Relaxed structures from a DFT study of Cu on Si's site at the Frank partial of interstitial type in Si (Fd-3m)

They can include metastable forms and reference structures, such as a clean host or a free molecule. Learned potentials proposed many of the starting structures, and made any amorphous part.

The defect in the dipole's cell (CuSi623, charge +1), relaxed in r2SCAN:
624
Lattice="20.0514 -20.3168 -0.0005 20.2121 20.3168 -0.0013 0 0 15.3992" pbc="T T T"
Si 25.36 -12.389 0.019
Si 18.655 -9.757 0.019
Si 14.123 -9.16 0.007
Si 20.905 -9.005 0.036
Si 14.143 -6.769 0.043
Si 25.571 6.789 0.033
Si 18.801 9.016 0.035
Si 25.584 9.181 -0.001
Si 21.05 9.767 0.014
Si 14.333 12.394 0.021
Si 25.378 -10.044 0.052
Si 27.666 -9.516 0.092
Si 27.664 -7.13 0.102
Si 20.938 -6.653 0.071
Si 29.929 -6.541 0.104
Si 23.221 -5.963 0.086
Si 16.378 -5.896 0.065
Si 29.969 -4.135 0.129
Si 23.281 -3.585 0.118
Si 16.394 -3.516 0.113
Si 25.581 -2.886 0.133
Si 11.804 -2.814 0.12
Si 18.675 -2.737 0.118
Si 21.053 2.748 0.114
Si 27.937 2.855 0.105
Si 23.333 3.528 0.1
Si 16.459 3.599 0.131
Si 23.338 5.909 0.056
Si 16.5 5.975 0.093
Si 9.776 6.559 0.126
Si 18.779 6.664 0.071
Si 12.043 7.137 0.112
Si 12.038 9.521 0.092
Si 14.325 10.049 0.055
Si 25.69 -0.468 0.204
Si 18.732 -0.366 0.18
Si 21.013 0.376 0.172
Si 14.17 2.892 0.161
Si 9.757 4.159 0.174
Si 28.02 0.36 0.32
Si 14.181 0.471 0.274
Si 11.917 -0.296 0.425
Si 31.442 1.402 1.438
Si 8.288 -1.34 1.473
Si 6 -1.136 1.6
Si 33.691 -1.126 1.681
Si 5.944 1.127 1.664
Si 33.693 1.151 1.678
Si 3.832 1.957 1.745
Si 37.773 1.976 1.735
Si 22.062 18.349 1.737
Si 19.714 -19.146 1.757
Si 17.549 -15.997 1.845
Si 6.382 -4.766 1.842
Si 8.502 -3.636 1.841
Si 35.805 -1.953 1.758
Si 22.124 16.008 1.837
Si 19.909 19.157 1.757
Si 24.113 -16.059 1.876
Si 19.747 -15.204 1.862
Si 13.096 -13.185 1.879
Si 26.441 -13.249 1.944
Si 19.752 -12.872 1.902
Si 15.274 -12.218 1.895
Si 21.989 -12.143 1.921
Si 15.285 -9.863 1.929
Si 10.812 -9.57 1.895
Si 17.512 -9.01 1.947
Si 10.862 -7.19 1.891
Si 33.336 -4.753 1.917
Si 35.631 -4.259 1.881
Si 31.224 3.677 1.867
Si 6.36 4.74 1.902
Si 33.315 4.81 1.853
Si 28.843 7.222 1.888
Si 22.199 9.028 1.941
Si 28.89 9.601 1.893
Si 24.425 9.889 1.92
Si 17.705 12.15 1.919
Si 24.431 12.246 1.886
Si 19.939 12.879 1.897
Si 26.613 13.224 1.866
Si 19.93 15.21 1.857
Si 28.742 -10.439 2.021
Si 22.016 -9.806 1.958
Si 24.292 -9.178 1.979
Si 31.001 -7.487 2.019
Si 24.321 -6.813 2.01
Si 17.533 -6.649 1.985
Si 26.603 -6.195 2.03
Si 12.985 -6.03 1.971
Si 19.797 -5.875 1.999
Si 12.974 -3.594 2.034
Si 19.837 -3.511 2.035
Si 22.131 -2.783 2.043
Si 15.237 -2.736 2.045
Si 24.498 2.749 2.025
Si 19.895 3.526 2.034
Si 26.748 3.619 2.014
Si 19.923 5.889 1.998
Si 26.728 6.054 1.962
Si 13.11 6.203 2.04
Si 22.185 6.665 1.977
Si 15.392 6.82 2.015
Si 8.697 7.495 2.036
Si 15.412 9.184 1.982
Si 17.688 9.813 1.958
Si 10.959 10.445 2.018
Si 13.26 13.242 1.955
Si 26.658 -3.787 2.057
Si 28.938 -3.131 2.093
Si 22.196 -0.407 2.08
Si 24.491 0.349 2.101
Si 17.585 0.419 2.111
Si 17.606 2.795 2.057
Si 10.791 3.153 2.134
Si 13.073 3.795 2.077
Si 15.315 -0.341 2.169
Si 28.899 -0.689 2.38
Si 10.873 0.714 2.426
Si 8.815 -0.071 3.337
Si 30.919 0.135 3.316
Si 5.018 -1.925 3.547
Si 32.547 -1.562 3.633
Si 7.139 1.594 3.588
Si 34.673 1.943 3.602
Si 20.736 -18.343 3.688
Si 2.858 -1.158 3.653
Si 36.818 -1.146 3.679
Si 2.826 1.157 3.67
Si 36.816 1.171 3.679
Si 18.907 18.348 3.692
Si 20.823 -16 3.783
Si 23.043 -15.262 3.804
Si 16.467 -15.225 3.78
Si 16.436 -12.902 3.817
Si 23.078 -12.947 3.843
Si 18.648 -12.096 3.832
Si 11.962 -10.224 3.823
Si 9.711 -6.539 3.806
Si 5.177 -4.215 3.757
Si 9.729 -4.147 3.79
Si 32.266 -3.86 3.826
Si 7.439 3.88 3.824
Si 29.973 4.186 3.788
Si 34.513 4.239 3.768
Si 29.99 6.572 3.806
Si 32.126 7.728 3.803
Si 25.582 9.184 3.849
Si 27.741 10.255 3.817
Si 21.051 12.108 3.826
Si 27.786 12.62 3.797
Si 16.618 12.948 3.845
Si 23.262 12.92 3.807
Si 23.221 15.242 3.768
Si 16.645 15.263 3.807
Si 18.861 16.005 3.782
Si 25.359 -12.39 3.869
Si 25.377 -10.044 3.903
Si 18.656 -9.754 3.869
Si 27.665 -9.516 3.943
Si 14.124 -9.16 3.857
Si 20.905 -9.006 3.886
Si 14.143 -6.769 3.893
Si 20.934 -6.654 3.921
Si 23.213 -5.966 3.937
Si 16.379 -5.896 3.913
Si 23.331 3.526 3.944
Si 23.337 5.909 3.903
Si 16.5 5.975 3.942
Si 18.779 6.664 3.92
Si 25.568 6.792 3.882
Si 18.802 9.016 3.885
Si 12.038 9.522 3.941
Si 21.05 9.767 3.863
Si 14.327 10.042 3.909
Si 14.339 12.385 3.877
Si 27.664 -7.131 3.953
Si 29.93 -6.548 3.96
Si 29.949 -4.145 3.996
Si 23.265 -3.59 3.969
Si 16.396 -3.516 3.961
Si 25.553 -2.881 3.987
Si 11.804 -2.814 3.969
Si 18.678 -2.737 3.964
Si 18.742 -0.366 4.018
Si 21.029 0.375 4.002
Si 21.053 2.748 3.96
Si 27.91 2.838 3.951
Si 14.17 2.891 4.01
Si 16.459 3.599 3.979
Si 9.756 4.158 4.025
Si 9.775 6.558 3.976
Si 12.042 7.137 3.961
Si 25.555 -0.458 4.088
Si 14.181 0.47 4.122
Si 27.813 0.317 4.215
Si 11.917 -0.297 4.273
Si 8.282 -1.341 5.324
Si 31.394 1.37 5.319
Si 5.992 -1.136 5.454
Si 5.932 1.126 5.519
Si 33.675 1.163 5.497
Si 19.744 -19.147 5.624
Si 35.837 -1.948 5.614
Si 33.733 -1.104 5.567
Si 3.817 1.954 5.604
Si 37.815 1.98 5.611
Si 22.068 18.348 5.592
Si 19.917 19.157 5.616
Si 24.109 -16.062 5.727
Si 17.559 -15.993 5.7
Si 19.753 -15.203 5.715
Si 13.086 -13.198 5.726
Si 15.269 -12.227 5.745
Si 10.813 -9.571 5.745
Si 10.862 -7.19 5.741
Si 6.38 -4.765 5.694
Si 35.628 -4.252 5.728
Si 8.5 -3.636 5.691
Si 31.192 3.666 5.692
Si 33.309 4.791 5.698
Si 28.839 7.223 5.736
Si 28.889 9.602 5.742
Si 24.429 12.248 5.737
Si 19.941 12.878 5.749
Si 26.612 13.225 5.717
Si 19.935 15.21 5.711
Si 22.128 16.007 5.689
Si 26.439 -13.251 5.794
Si 19.755 -12.871 5.754
Si 21.99 -12.143 5.772
Si 15.28 -9.87 5.779
Si 22.014 -9.807 5.809
Si 24.29 -9.18 5.829
Si 17.508 -9.015 5.797
Si 17.528 -6.653 5.835
Si 12.985 -6.03 5.821
Si 19.79 -5.88 5.849
Si 33.331 -4.734 5.751
Si 6.356 4.739 5.752
Si 19.922 5.889 5.847
Si 26.722 6.052 5.811
Si 22.184 6.665 5.825
Si 22.198 9.028 5.791
Si 15.414 9.18 5.834
Si 17.689 9.811 5.809
Si 24.423 9.891 5.77
Si 17.708 12.147 5.772
Si 13.257 13.254 5.796
Si 28.742 -10.441 5.871
Si 31.002 -7.492 5.872
Si 24.314 -6.817 5.859
Si 26.595 -6.199 5.88
Si 26.633 -3.791 5.907
Si 12.975 -3.594 5.883
Si 19.826 -3.516 5.886
Si 22.115 -2.786 5.896
Si 15.238 -2.737 5.893
Si 22.143 -0.41 5.947
Si 24.478 2.75 5.879
Si 17.605 2.794 5.905
Si 19.893 3.524 5.882
Si 26.735 3.614 5.863
Si 13.074 3.794 5.926
Si 13.111 6.202 5.889
Si 15.393 6.817 5.866
Si 8.695 7.494 5.886
Si 10.959 10.442 5.869
Si 28.911 -3.145 5.952
Si 15.318 -0.342 6.015
Si 17.59 0.418 5.953
Si 24.408 0.352 5.983
Si 10.793 3.152 5.983
Si 28.821 -0.704 6.22
Si 10.877 0.713 6.274
Si 8.819 -0.071 7.184
Si 30.855 0.091 7.166
Si 5.011 -1.925 7.403
Si 7.145 1.594 7.432
Si 34.644 1.944 7.446
Si 32.519 -1.576 7.474
Si 2.85 -1.159 7.515
Si 36.823 -1.143 7.544
Si 2.817 1.156 7.538
Si 36.794 1.173 7.522
Si 20.725 -18.346 7.569
Si 20.821 -16.003 7.639
Si 16.463 -15.229 7.631
Si 5.176 -4.214 7.609
Si 9.73 -4.147 7.639
Si 29.962 4.176 7.632
Si 34.504 4.239 7.62
Si 27.787 12.619 7.648
Si 23.22 15.243 7.623
Si 18.858 16.007 7.631
Si 18.91 18.35 7.551
Si 23.041 -15.264 7.656
Si 16.431 -12.906 7.667
Si 23.075 -12.949 7.695
Si 25.357 -12.393 7.72
Si 18.644 -12.099 7.682
Si 11.961 -10.229 7.672
Si 18.652 -9.758 7.719
Si 14.122 -9.164 7.707
Si 20.901 -9.009 7.737
Si 14.142 -6.771 7.743
Si 9.711 -6.539 7.655
Si 32.255 -3.872 7.67
Si 7.44 3.881 7.672
Si 29.987 6.567 7.651
Si 25.564 6.793 7.73
Si 32.125 7.721 7.653
Si 18.802 9.015 7.737
Si 25.581 9.184 7.698
Si 21.05 9.766 7.715
Si 27.741 10.253 7.667
Si 21.051 12.107 7.678
Si 14.337 12.393 7.721
Si 23.262 12.921 7.659
Si 16.617 12.951 7.694
Si 16.642 15.267 7.655
Si 25.374 -10.048 7.753
Si 27.662 -9.521 7.792
Si 27.658 -7.137 7.802
Si 20.928 -6.658 7.771
Si 29.924 -6.556 7.81
Si 23.207 -5.971 7.787
Si 16.376 -5.898 7.764
Si 29.938 -4.156 7.845
Si 23.252 -3.595 7.82
Si 16.392 -3.518 7.812
Si 25.537 -2.886 7.839
Si 11.806 -2.814 7.819
Si 18.671 -2.739 7.816
Si 21.043 2.748 7.812
Si 27.895 2.832 7.797
Si 23.319 3.53 7.797
Si 16.461 3.596 7.83
Si 23.332 5.911 7.755
Si 16.501 5.972 7.793
Si 9.776 6.557 7.825
Si 18.78 6.663 7.771
Si 12.044 7.135 7.81
Si 12.04 9.518 7.789
Si 14.326 10.048 7.755
Si 25.522 -0.463 7.937
Si 18.72 -0.367 7.876
Si 20.995 0.376 7.865
Si 14.172 2.891 7.86
Si 9.757 4.158 7.874
Si 14.186 0.47 7.971
Si 11.921 -0.297 8.122
Si 27.776 0.307 8.066
Si 31.366 1.368 9.143
Si 8.289 -1.341 9.171
Si 6 -1.136 9.301
Si 33.644 1.161 9.345
Si 33.697 -1.106 9.42
Si 5.948 1.126 9.367
Si 19.687 -19.147 9.492
Si 6.382 -4.766 9.543
Si 8.502 -3.636 9.54
Si 35.808 -1.943 9.466
Si 3.837 1.956 9.452
Si 37.736 1.97 9.492
Si 31.183 3.661 9.535
Si 22.122 16.009 9.542
Si 22.051 18.35 9.453
Si 19.894 19.157 9.486
Si 24.113 -16.06 9.577
Si 17.543 -16.001 9.556
Si 19.742 -15.209 9.568
Si 26.441 -13.251 9.644
Si 13.083 -13.205 9.578
Si 19.747 -12.877 9.605
Si 15.265 -12.232 9.595
Si 21.983 -12.147 9.623
Si 15.278 -9.873 9.63
Si 10.812 -9.574 9.594
Si 17.506 -9.018 9.648
Si 10.862 -7.192 9.591
Si 33.33 -4.735 9.598
Si 35.624 -4.25 9.575
Si 6.359 4.739 9.601
Si 33.303 4.782 9.554
Si 28.84 7.214 9.586
Si 22.198 9.027 9.643
Si 28.889 9.596 9.592
Si 24.425 9.889 9.621
Si 17.704 12.151 9.624
Si 24.431 12.246 9.587
Si 19.938 12.88 9.6
Si 26.613 13.225 9.567
Si 13.256 13.252 9.644
Si 19.929 15.213 9.563
Si 28.742 -10.442 9.72
Si 22.01 -9.812 9.659
Si 24.286 -9.185 9.679
Si 31.004 -7.502 9.717
Si 24.31 -6.822 9.709
Si 17.526 -6.656 9.686
Si 26.59 -6.206 9.729
Si 12.985 -6.032 9.671
Si 19.788 -5.882 9.7
Si 12.975 -3.595 9.734
Si 19.823 -3.518 9.738
Si 22.111 -2.789 9.75
Si 15.237 -2.737 9.745
Si 24.469 2.749 9.727
Si 19.894 3.525 9.738
Si 26.723 3.618 9.708
Si 19.922 5.888 9.7
Si 26.718 6.053 9.657
Si 13.111 6.202 9.739
Si 22.184 6.665 9.68
Si 15.393 6.818 9.714
Si 8.696 7.494 9.735
Si 15.413 9.182 9.681
Si 17.688 9.814 9.659
Si 10.96 10.436 9.716
Si 26.626 -3.8 9.754
Si 28.901 -3.154 9.796
Si 22.129 -0.412 9.798
Si 17.585 0.418 9.814
Si 24.389 0.352 9.833
Si 17.605 2.794 9.759
Si 10.793 3.152 9.833
Si 13.075 3.794 9.776
Si 15.315 -0.342 9.871
Si 28.804 -0.711 10.045
Si 10.879 0.713 10.123
Si 8.823 -0.073 11.034
Si 30.816 0.109 10.998
Si 5.021 -1.926 11.248
Si 32.48 -1.567 11.337
Si 7.15 1.594 11.285
Si 20.741 -18.345 11.398
Si 2.863 -1.159 11.358
Si 36.756 -1.149 11.42
Si 2.829 1.155 11.374
Si 36.683 1.168 11.409
Si 34.489 1.897 11.376
Si 18.86 18.355 11.415
Si 20.823 -16.002 11.486
Si 23.042 -15.263 11.505
Si 16.441 -15.245 11.484
Si 16.419 -12.918 11.52
Si 23.076 -12.948 11.544
Si 18.634 -12.107 11.533
Si 11.961 -10.229 11.522
Si 9.711 -6.539 11.504
Si 5.177 -4.216 11.458
Si 9.73 -4.147 11.489
Si 32.256 -3.872 11.515
Si 7.442 3.881 11.522
Si 29.959 4.165 11.481
Si 34.478 4.208 11.483
Si 29.992 6.561 11.502
Si 32.123 7.721 11.503
Si 25.583 9.182 11.549
Si 27.742 10.252 11.517
Si 21.051 12.108 11.527
Si 27.788 12.618 11.496
Si 23.262 12.92 11.508
Si 16.612 12.956 11.546
Si 23.22 15.241 11.47
Si 16.633 15.274 11.508
Si 18.849 16.009 11.483
Si 25.358 -12.392 11.569
Si 25.375 -10.048 11.602
Si 18.648 -9.764 11.57
Si 27.662 -9.522 11.641
Si 14.122 -9.164 11.557
Si 20.898 -9.013 11.587
Si 27.66 -7.139 11.649
Si 14.142 -6.771 11.593
Si 20.928 -6.661 11.622
Si 23.207 -5.973 11.638
Si 16.377 -5.898 11.615
Si 27.887 2.835 11.635
Si 23.337 5.909 11.608
Si 16.5 5.975 11.643
Si 18.779 6.664 11.621
Si 25.568 6.789 11.584
Si 18.802 9.015 11.586
Si 12.039 9.519 11.641
Si 21.05 9.767 11.564
Si 14.326 10.046 11.603
Si 14.334 12.39 11.57
Si 29.929 -6.57 11.651
Si 29.945 -4.177 11.677
Si 23.255 -3.598 11.671
Si 16.393 -3.517 11.663
Si 25.541 -2.893 11.69
Si 11.805 -2.814 11.669
Si 18.673 -2.738 11.669
Si 18.73 -0.367 11.733
Si 21.011 0.376 11.729
Si 21.05 2.748 11.667
Si 14.17 2.891 11.711
Si 23.328 3.528 11.655
Si 16.459 3.599 11.681
Si 9.758 4.159 11.723
Si 9.777 6.558 11.675
Si 12.044 7.136 11.661
Si 25.508 -0.475 11.775
Si 14.182 0.471 11.823
Si 27.746 0.318 11.875
Si 11.919 -0.297 11.974
Si 8.291 -1.341 13.022
Si 31.044 1.247 13.112
Si 6.002 -1.137 13.15
Si 5.946 1.126 13.215
Si 19.717 -19.149 13.313
Si 35.701 -1.925 13.342
Si 33.392 1.126 13.277
Si 3.834 1.956 13.297
Si 37.777 1.971 13.299
Si 22.064 18.347 13.29
Si 19.912 19.156 13.314
Si 24.113 -16.06 13.426
Si 17.549 -16.001 13.399
Si 19.745 -15.205 13.414
Si 13.07 -13.217 13.431
Si 15.254 -12.238 13.446
Si 10.812 -9.572 13.444
Si 10.862 -7.191 13.44
Si 6.382 -4.767 13.392
Si 35.611 -4.243 13.428
Si 8.502 -3.637 13.39
Si 33.542 -1.142 13.363
Si 31.141 3.605 13.394
Si 33.268 4.762 13.402
Si 28.847 7.216 13.437
Si 28.891 9.596 13.441
Si 24.431 12.246 13.436
Si 19.939 12.88 13.448
Si 26.613 13.224 13.416
Si 19.929 15.211 13.409
Si 22.123 16.006 13.388
Si 26.441 -13.25 13.493
Si 19.751 -12.873 13.452
Si 21.988 -12.143 13.471
Si 15.275 -9.877 13.479
Si 22.015 -9.807 13.508
Si 24.293 -9.178 13.528
Si 17.504 -9.019 13.497
Si 17.527 -6.655 13.536
Si 12.985 -6.03 13.521
Si 33.322 -4.741 13.451
Si 6.36 4.74 13.451
Si 19.923 5.889 13.549
Si 26.73 6.05 13.51
Si 22.185 6.666 13.529
Si 22.198 9.028 13.492
Si 15.412 9.184 13.531
Si 17.687 9.813 13.507
Si 24.425 9.889 13.471
Si 17.704 12.149 13.47
Si 13.252 13.25 13.491
Si 28.741 -10.442 13.57
Si 30.998 -7.497 13.573
Si 24.323 -6.813 13.557
Si 26.607 -6.193 13.577
Si 19.791 -5.88 13.551
Si 26.667 -3.783 13.598
Si 12.974 -3.594 13.584
Si 19.83 -3.516 13.589
Si 28.956 -3.123 13.606
Si 22.121 -2.786 13.602
Si 15.236 -2.736 13.595
Si 24.494 2.746 13.583
Si 17.605 2.795 13.609
Si 19.894 3.526 13.588
Si 26.75 3.614 13.569
Si 13.074 3.795 13.627
Si 13.11 6.203 13.59
Si 15.392 6.82 13.565
Si 8.696 7.494 13.585
Si 10.958 10.439 13.568
Si 28.979 -0.655 13.725
Si 22.166 -0.41 13.661
Si 15.314 -0.341 13.721
Si 24.447 0.347 13.704
Si 17.585 0.419 13.664
Si 10.793 3.153 13.683
Si 10.877 0.714 13.974
Si 8.821 -0.072 14.885
Si 5.02 -1.926 15.097
Cu 30.628 0.117 15.099
Si 7.148 1.595 15.133
Si 34.576 1.921 15.123
Si 20.738 -18.343 15.239
Si 2.861 -1.159 15.203
Si 36.795 -1.149 15.229
Si 2.827 1.156 15.221
Si 36.745 1.169 15.199
Si 18.889 18.35 15.237
Si 20.824 -16 15.333
Si 16.448 -15.236 15.325
Si 5.177 -4.215 15.307
Si 9.73 -4.147 15.339
Si 32.28 -1.559 15.282
Si 34.488 4.223 15.314
Si 27.788 12.618 15.346
Si 23.22 15.241 15.319
Si 18.852 16.007 15.328
Si 23.044 -15.261 15.353
Si 16.427 -12.91 15.364
Si 23.078 -12.946 15.393
Si 18.641 -12.099 15.38
Si 11.963 -10.223 15.372
Si 9.711 -6.539 15.354
Si 32.301 -3.874 15.392
Si 7.441 3.881 15.372
Si 29.99 4.187 15.359
Si 29.998 6.573 15.357
Si 32.126 7.73 15.357
Si 27.743 10.252 15.366
Si 21.051 12.108 15.375
Si 23.263 12.92 15.357
Si 16.614 12.952 15.391
Si 16.634 15.268 15.35
